Simulation summary

We ran r2SCAN+rVV10 on PtMo<sub>3</sub>B<sub>4</sub> (Pmmm, orthorhombic) and found that its calculated energy band gap is 0.00 eV.